Calculated properties

1. Au2Cu (space group Cmcm): DFT (r2SCAN) reflectivity R(λ = 589 nm) 70.06 %, index of refraction n for 589 nm light 1.168, extinction coefficient at 589 nm 3.303, index of refraction n for 193 nm light 1.442, extinction coefficient at 193 nm 1.478